Simulation summary

When gold at the silicon position in 4H-silicon carbide (4H polytype, charge -1, spin 1, on the hexagonal site of Si, about Cs symmetry, nucleus: C with 4 Si at 1.87 to 1.89 Å, 4.78 Å from the atom with the most spin, mean of 2 alike) is calculated with DD-PBE0 on HSE06 geometries (remark: the ground state is unsure), the ¹³C Fermi contact term a is 8.44 MHz, the dipolar part of the ¹³C hyperfine interaction, (A∥ − A_iso)/2 is 1.73 MHz and the local spin population from Voronoi analysis is 0.032 electrons.
When an O atom (neighbours Zn at 1.97 Å (which has 4 O), In at 2.10 Å (6 O), In at 2.19 Å (4 O), In at 2.42 Å (7 O); 3.58 Å from the defect) at an O vacancy (charge 0; the missing O was bonded to 3 In and 1 Ga; nearest metals In at 1.9 Å, In at 2.1 Å, In at 2.3 Å, Ga at 2.9 Å and Zn at 3.3 Å) in amorphous 3:1:2 indium-gallium-zinc oxide is calculated with HSE06 ΔSCF on r2SCAN geometries (remark: not checked against measurements; a learned potential made the glass), the ΔEB(O 1s) with respect to the pristine-film O average is -0.55 eV.
We ran r2SCAN on N_i diffusion in tantalum (Ta) in Im-3m (rate-limiting transition state for 3D diffusion, N adjacent to 4 Ta) and found that its QTAIM atomic charge q(N) is -1.64 e and its QTAIM atomic basin volume of N is 10.1 Å^3.
When the etch step F(g) → F (on its neighbour Ge), with none of the surface's bonds parted (the first reaction of F• near the Ge-Ge back bond of (*Ge)2GeBr2; once the site has reacted with 1 Br2) on (2×1)-reconstructed Ge(100) carrying one Br on every dimer atom (1.28 nm^2 surface supercell) is calculated with rev-vdW-DF2//r2SCAN+rVV10 (remark: r2SCAN+rVV10 missed its lab check on barriers; a barrierless path may exist; another bond may react more easily; includes the strain of a crowded layer; its electronic state is in doubt; one ligand starts as a bridge to another atom; semilocal DFT tends to lower or remove radicals' barriers; the etchant has already bound at the start; the saddle covers only part of the step; the saddle may be that of another motion), the activation barrier in the reverse direction is 0.13 eV.
We ran r2SCAN+rVV10 + harmonic transition-state theory on rescaled rev-vdW-DF2 geometries and vibrations on diffusion of subsurface N toward the stepped Rh(211) surface (N coverage 9.9 atoms/nm² (7 per cell), most weakly bound atom moving from its most stable subsurface site (depth ≤ 2.15 Å) to its most stable surface site, the rest staying adsorbed) (remark: not checked against measurements; the slab may have a lower magnetic state; a whole plane shifted sideways, so it may depend on the slab's size) and found that its decimal logarithm of the rate constant k in reciprocal seconds at 200 °C is 4.7, its decimal logarithm of the rate constant k in reciprocal seconds at 300 °C is 6.2 and its decimal logarithm of the rate constant k in reciprocal seconds at 400 °C is 7.2.
When a Ga atom (bonded to 1 H at 1.70 Å and 4 O at 1.88 to 1.95 Å; bonded to the added H; 0.8 Å into the amorphous InGaZnO4 from the interface) at an O vacancy with added 2 H (charge +2; 1.7 Å into the amorphous InGaZnO4 from the interface) in a stack of bilayer of a-Al2O3 on top of a-InGaZnO4 is calculated with r2SCAN ΔSCF on HSE06 geometries (remark: atoms' shifts narrowly missed their lab check; one small model of the interface), the Ga 2p XPS peak shift toward higher binding energy from the average position inside the amorphous InGaZnO4 before the defect is introduced is 0.49 eV.
When layered hexagonal AlN co-doped with 8.33 cat% In and 8.33 cat% La, held flat (unstressed, disorder represented by a single Al40In4La4N48 quasirandom cell) is calculated with r2SCAN+rVV10, the V per cation is 22.10 Å^3 and the lattice parameter ratio c/a is 1.307.
We ran r2SCAN on cleavage on the (100) plane of TiSi2 in Cmcm (C49 structure, axes a < c < b, a cut that shares one atomic plane's atoms between the two sides, with 1 Ti and 1 Si per cell outermost on one side and 1 Ti and 3 Si per cell on the other) (remark: r2SCAN probably overstates the clean faces' magnetism; this cut was chosen for its relaxed work, and a flat one may break fewer bonds) and found that its traction at a rigid opening displacement of 0.15 Å is 15.5 GPa, its traction at a rigid opening displacement of 0.3 Å is 24.9 GPa, its traction at a rigid opening displacement of 0.45 Å is 29.5 GPa, its traction at a rigid opening displacement of 0.6 Å is 30.4 GPa, its traction at a rigid opening displacement of 0.8 Å is 27.9 GPa and its traction at a rigid opening displacement of 1.05 Å is 22.2 GPa.